Calculated properties

The reaction [C2H3O2]* + Hf(NMe2)4 → NMe2* + [C2H3O2]Hf(NMe2)3* (Hf(NMe2)4 = tetrakis(dimethylamido)hafnium) at a full inhibitor layer of acetic acid (bound by AcOH + OH* → C2H3O2* + H2O; 5.4 per nm²), less one molecule per cell, on amorphous Al2O3 with 7.2 OH per nm² (1.11 nm² cell) was studied in r2SCAN+rVV10 (remark: not checked against measurements; one patch of a glass that a learned potential made; the reference layer relaxed to a lower form; the slab has a lower form), where its TS energy relative to separated reactants equals 0.68 eV and its activation energy Ea referenced to the adsorbed state equals 1.74 eV.
Within rev-vdW-DF2//r2SCAN+rVV10, the reaction [C4H10O3P]H* + Mo(NtBu)2(NMe2)2 → [C4H10O3P]Mo(NtBu)2(NMe2)* + HNMe2 (Mo(NtBu)2(NMe2)2 = bis(tert-butylimido)bis(dimethylamido)molybdenum) at a full inhibitor layer of butylphosphonic acid (bound by BuPO3H2 → PC4H10O3* + ½ H2; 5.4 per nm²) on bare tungsten(110) (surface cell area 1.48 nm²) (remark: not checked against measurements; from a constrained structure, not a true saddle) is found to have a TS energy relative to separated reactants of 5.27 eV and an activation energy Ea referenced to the adsorbed state of 5.89 eV.
Within HSE06-D3(BJ)//r2SCAN+rVV10, the reaction O-H* + Ru(chd)(CO)3 → O-Ru(CO)3(chd·H)* (Ru(chd)(CO)3 = tricarbonyl(1,3-cyclohexadiene)ruthenium) at a full inhibitor layer of acetic acid (bound by AcOH + OH* → C2H3O2* + H2O; 3.4 per nm²), less one molecule per cell, on amorphous SiO2 with 4.1×10¹⁴ OH/cm² (surface cell area 1.45 nm²) (remark: not checked against measurements; an unconfirmed saddle; one patch of a glass that a learned potential made; the slab has a lower form) is found to have a TS energy relative to separated reactants of 0.91 eV, an activation energy Ea referenced to the adsorbed state of 1.60 eV and a TS energy on the inhibited surface relative to that on the uninhibited surface, each at its best site of 1.04 eV.
Within rev-vdW-DF2//r2SCAN+rVV10, the reaction [C2F3O2]* + MoCl5 → Cl* + [C2F3O2]MoCl4 at a full inhibitor layer of CF3COOH (bound by CF3COOH + NH2* → C2O2F3* + NH3; 3.4 per nm²), less one molecule per cell, on amorphous Si3N4, surface groups: 4.3 NH2/nm² + 4.3 NH/nm² (surface cell area 1.16 nm²) (remark: not checked against measurements; its edge-sharing tetrahedra may be unusually reactive; one patch of a glass that a learned potential made; the slab has a lower form) is found to have a TS energy relative to separated reactants of 1.42 eV, an activation energy Ea referenced to the adsorbed state of 2.30 eV, an energy of the adsorbed products relative to the separated reactants of -0.24 eV and a reaction energy including product desorption, relative to the separated reactants of 0.19 eV.
Within r2SCAN+rVV10, the reaction Ru(EtCp)2 → C14H17Ru* + H* (by C-H scission; Ru(EtCp)2 = bis(ethylcyclopentadienyl)ruthenium) at a full inhibitor layer of benzotriazole (bound by benzotriazole → C6H4N3* + ½ H2; 4.7 per nm²), less one molecule per cell, on bare copper(111) (surface cell area 1.48 nm²) (remark: not checked against measurements; the inhibitors move aside, over an unknown barrier) is found to have a TS energy relative to separated reactants of 2.02 eV, an activation energy Ea referenced to the adsorbed state of 2.70 eV, a TS energy on the inhibited surface relative to that on the uninhibited surface, each at its best site of 2.06 eV and an energy of the adsorbed products relative to the separated reactants of 1.46 eV.
Within r2SCAN+rVV10, the reaction [C4H9S]* + MoCp2H2 → H* + [C4H9S]MoH(C5H5)2 (MoCp2H2 = bis(cyclopentadienyl)dihydridomolybdenum) at a full inhibitor layer of butanethiol (bound by BuSH → C4H9S* + ½ H2; 5.6 per nm²) on pristine (100) surface of TiN (surface cell area 1.78 nm²) (remark: not checked against measurements; from a constrained structure, not a true saddle; the reference layer relaxed to a lower form) is found to have a TS energy relative to separated reactants of 4.15 eV and an activation energy Ea referenced to the adsorbed state of 4.54 eV.
Within r2SCAN+rVV10, the reaction [C4H9S]* + Ru(PhEt)(Et-chd) → [C4H9S]Ru(PhEt)* + Et-chd (Ru(PhEt)(Et-chd) = (1-ethyl-1,4-cyclohexadiene)(ethylbenzene)ruthenium) at a full inhibitor layer of butanethiol (bound by BuSH → C4H9S* + ½ H2; 5.7 per nm²) on bare ruthenium(0001) (surface cell area 1.57 nm²) (remark: not checked against measurements; from a constrained structure, not a true saddle; its electronic state is in doubt) is found to have a TS energy relative to separated reactants of 6.49 eV and an activation energy Ea referenced to the adsorbed state of 7.06 eV.
The reaction [C2H5O]* + Ru(tmm)(CO)3 → [C2H5O]Ru(tmm)(CO)2* + CO (Ru(tmm)(CO)3 = tricarbonyl(trimethylenemethane)ruthenium) at a full inhibitor layer of ethanol (bound by EtOH + OH* → C2H5O* + H2O; 4.7 per nm²), less one molecule per cell, on amorphous Ta2O5 with 4.7 OH per nm² (1.27 nm² cell) was studied in ωB97M-V//r2SCAN+rVV10 (remark: not checked against measurements; an unconfirmed saddle; one patch of a glass that a learned potential made; the slab has a lower form), where its TS energy relative to separated reactants equals 1.00 eV and its activation energy Ea referenced to the adsorbed state equals 1.71 eV.
The reaction Mo(PhEt)2 → C16H19Mo* + H* (by C-H scission; Mo(PhEt)2 = bis(ethylbenzene)molybdenum) at a full inhibitor layer of butylphosphonic acid (bound by BuPO3H2 → PC4H10O3* + ½ H2; 5.9 per nm²) on bare molybdenum(110) (surface cell area 1.54 nm²) was studied in rev-vdW-DF2//r2SCAN+rVV10 (remark: not checked against measurements; from a constrained structure, not a true saddle; the inhibitors move aside, over an unknown barrier), where its TS energy relative to separated reactants equals 10.93 eV, its activation energy Ea referenced to the adsorbed state equals 11.37 eV and its TS energy on the inhibited surface relative to that on the uninhibited surface, each at its best site equals 14.02 eV.
Within r2SCAN+rVV10, the reaction Si-Si + H2O → Si-OH + H-Si of one molecule with one Si-Si bond in Si-rich a-SiN:H with 13 at.% H (Si52N56H16 model) (at one representative 2.34 Å bond, attacked Si coordinated to 3 N and 1 Si, leaving Si coordinated to 2 N and 2 Si at 98°, 118° and 121° to that bond) (remark: barely checked against measurements; the glass is a bond-switching model; probably about 0.2 eV too low, to judge by coupled cluster on molecules; leaves out any barrier to the bond's final parting) is found to have an E(TS) − E(free molecule) − E(empty glass) of 1.64 eV and a transition-state energy above the molecule's lowest state beside the bond of 0.98 eV.
The reaction O-H* + Hf(OtBu)4 → O-Hf(OtBu)3* + tBuOH (Hf(OtBu)4 = tetrakis(tert-butoxo)hafnium) at a full inhibitor layer of aniline (bound by aniline + OH* → C6H6N* + H2O; 4.2 per nm²) on amorphous HfO2 with 6.7×10¹⁴ OH/cm² (surface cell area 1.19 nm²) was studied in optB88-vdW//r2SCAN+rVV10 (remark: not checked against measurements; a surface atom is drawn up, over an unknown barrier; an unconfirmed saddle; one patch of a glass that a learned potential made), where its TS energy relative to separated reactants equals 0.86 eV and its TS energy on the inhibited surface relative to that on the uninhibited surface, each at its best site equals 2.91 eV.